Computed values

1. AlB2-type YB<sub>2</sub> [P6/mmm, #191], Lu<sub>Y</sub>, 1-in-8 replacement: DFT-r2SCAN density of states within about 0.4 eV of the Fermi level 0.281 states/eV per atom
2. RuNiCu<sub>8</sub>Al<sub>2</sub> [P3m1, #156]: DFT-PBEsol density of states within about 0.4 eV of the Fermi level 0.545 states/eV per atom